First-principles data

1. TiFe₃ in Fm3̄m: DFT-r2SCAN ΔE_f -0.12 eV/atom
2. Nb₃GaB₅ in P6̄2m: DFT-r2SCAN ΔE_f -0.45 eV/atom
3. CaAl3Ge in I4mm: DFT-r2SCAN ΔE_f -0.26 eV/atom
4. BiF₄ in Cmce: r²SCAN+rVV10 ΔE_f -2.15 eV/atom
5. Nb₂Te in P4/nmm: DFT-r2SCAN ΔE_f -0.34 eV/atom
6. Nb₂W₂Al₁₁ in C2/m: DFT-PBE ΔE_f -0.27 eV/atom
7. chalcopyrite silver aluminum diselenide in I4̄2d: DFT-r2SCAN ΔE_f -0.74 eV/atom
8. stibioclaudetite (SbAsO3) in P21/c: r²SCAN+rVV10 ΔE_f -1.35 eV/atom